Computed values

Calculations on one impact of a neutral 8 eV He atom on bare W(100) (incident along the normal, on a line that passes 1.08 Å from W at the top and 1.44 Å from W 1.5 Å below the top, slab at 0 K, at the moment of the greatest force on the projectile) with r²SCAN+rVV10 on r²SCAN geometries (remark: not checked against measurements; one trajectory, not a mean) yield a potential energy (relative to the slab at rest and the projectile far away) of 4.49 eV.